When MgSrBaS3 (Pnma) is calculated with r²SCAN+rVV10, the energy above hull is 32 meV/atom, the cohesive energy is 4.72 eV/atom and the density is 3.69 g/cm³.
We ran r2SCAN on MoW3Se4S4 (P-6m2) and found that its powder d is 11.8 pm/V, its largest d with pump and harmonic polarised alike is 17.1 pm/V and its Miller ratio is 0.010 pm/V.
We ran r2SCAN on ZnMg3O4 (P4/mmm) and found that its Frohlich coupling (hole) is 3.1 and its Frohlich coupling (electron) is 1.6.
When orthorhombic ScGdO3 is calculated with r2SCAN, the vibrational free energy (50 K) is 60 meV/atom, the vibrational free energy (100 K) is 59 meV/atom, the vibrational free energy (200 K) is 49 meV/atom, the vibrational free energy (298 K) is 31 meV/atom, the vibrational free energy (600 K) is -60 meV/atom and the vibrational free energy (1000 K) is -236 meV/atom.
We ran r2SCAN on Cu(C4H4N2)(SCN) (P21) and found that its powder d is 11.6 pm/V, its largest d with pump and harmonic polarised alike is 21.7 pm/V and its Miller ratio is 0.530 pm/V.
When CdSb2 (I4122) (at 300 K) is calculated with r²SCAN+rVV10, the lattice thermal conductivity (a) is 1.4 W/(m K), the lattice thermal conductivity (b) is 1.4 W/(m K) and the lattice thermal conductivity (c) is 2.5 W/(m K).
When Cr2PtO8 (C2/m) is calculated with r²SCAN+rVV10 and r²SCAN, the strongest infrared line is 753 cm-1, the strongest infrared line's intensity is 5638 km/mol, the total infrared intensity is 10752 km/mol and the highest polar longitudinal frequency is 1096 cm-1.
When Co3Ca2O8 (P-1) (at 600 K) is calculated with r²SCAN+U, the lattice thermal conductivity is 8.0 W/(m K), the isotopically pure lattice thermal conductivity is 8.0 W/(m K), the lattice thermal conductivity in 100 nm grains is 5.9 W/(m K), the lattice thermal diffusivity is 2.4 mm²/s, the isochoric heat capacity is 3.41 MJ/(m³ K) and the heat capacity weighted anharmonic linewidth percent of frequency is 1.7.